Computed values

When CsBF₄ (cesium fluoborate) (Pnma, No. 62) is calculated with DFT (r2SCAN), the clamped-ion permittivity ε_∞ computed with the r2SCAN functional is 1.93. When SbAs₃Se₆ (P2₁, No. 4) is calculated with DFT (r2SCAN), the clamped-ion permittivity ε_∞ computed with the r2SCAN functional is 9.36. We ran DFT (r2SCAN) on the potassium gallium sulfide K₃GaS₃ (P2₁/c, No. 14) and found that its clamped-ion permittivity ε_∞ computed with the r2SCAN functional is 3.40. We ran DFT (r2SCAN) on the calcium zirconium oxide Ca₃Zr₂O₇ (Cmcm, No. 63) and found that its clamped-ion permittivity ε_∞ computed with the r2SCAN functional is 3.99. We ran DFT (r2SCAN) on Sr₃Ge₂O₇ (I4/mmm, No. 139) and found that its clamped-ion permittivity ε_∞ computed with the r2SCAN functional is 3.92. When cubic spinel zinc indate is calculated with DFT (r2SCAN), the clamped-ion permittivity ε_∞ computed with the r2SCAN functional is 4.22. We ran DFT (r2SCAN) on AgCd₂GaSe₂S₂ (Cm, No. 8) and found that its clamped-ion permittivity ε_∞ computed with the r2SCAN functional is 6.95. We ran DFT (r2SCAN) on the silver cadmium indium sulfide AgCd₂InS₄ (Pmn2₁, No. 31) and found that its clamped-ion permittivity ε_∞ computed with the r2SCAN functional is 5.85. When ZrNF (zirconium nitride fluoride) (Pmmn, No. 59) is calculated with DFT (r2SCAN), the clamped-ion permittivity ε_∞ computed with the r2SCAN functional is 5.56. We ran DFT (r2SCAN) on ordered Ba₀.₂₅Sr₀.₇₅ZrO₃ (Pm, No. 6) and found that its clamped-ion permittivity ε_∞ computed with the r2SCAN functional is 4.31. When MgGeO3 (Pbca) is calculated with DFT (r2SCAN), the clamped-ion permittivity ε_∞ computed with the r2SCAN functional is 3.09. When Sr4TiN4 (P-1) is calculated with DFT (r2SCAN), the clamped-ion permittivity ε_∞ computed with the r2SCAN functional is 5.82. We ran DFT (r2SCAN) on La2Si3O9 (P63/m) and found that its clamped-ion permittivity ε_∞ computed with the r2SCAN functional is 2.98. We ran DFT (r2SCAN) on ordered Cd₀.₆Zn₀.₄Te₀.₂Se₀.₈ (Imm2, No. 44) and found that its clamped-ion permittivity ε_∞ computed with the r2SCAN functional is 6.86. When alpha-strontium metasilicate (C2/c, No. 15) is calculated with DFT (r2SCAN), the clamped-ion permittivity ε_∞ computed with the r2SCAN functional is 2.64. When ordered Mg₀.₂₅Hg₀.₂₅Zn₀.₅Se (I4̄, No. 82) is calculated with DFT (r2SCAN), the clamped-ion permittivity ε_∞ computed with the r2SCAN functional is 6.58.